Computed values

MnCoRh2Al4 (I4mm) by r²SCAN (remark: doubtful: it includes the strain energy of another functional's geometry) → ΔE_mix vs. P4/mmm MnCo3Al4 and P4/mmm MnRh3Al4 11.50 meV atom⁻¹